First-principles data

1. RuHCl(CO)₃(a) → RuCl(CO)₃(a) + H(a) on the Ru(0001) facet: rev-vdW-DF2 (remark: this method missed its lab check; a ligand is bound by another atom than usual) activation barrier relative to the adsorbed reactant 0.30 eV
2. Mo(CO)(a) → Mo(a) + CO(a) on the (110) face of molybdenum: RPBE//rev-vdW-DF2 (remark: the top lies below the separated reactants or products) activation barrier relative to the adsorbed reactant -0.05 eV